Calculated properties

Formula & System & Functional & Integrated spin density on the C atom (Hirshfeld partitioning) & Integrated spin density on the O atom (Hirshfeld partitioning) \\
\hline
gaseous CF3O & name: trifluoromethoxy radical & ωB97X-D3(BJ) & 0.04 & 0.88 \\